the first transition state in the aqueous oxidation of the Si-Si bond of SiF3-Si(SiH3)3 (a cluster model of silicon) by H2O2, 3 further explicit waters, etchant at 1 mol/L, multistep oxidation; at this point: Si-O forms and H transfer by ωB97M-V/SMD//B3LYP-D4 → Si(central)–Si(leaving) Wiberg index 0.86, IAO atomic charge at the Si centre 1.68 e, IAO partial charge of the leaving silicon atom -0.28 e, bond order (Wiberg) of the nascent Si–O bond 0.41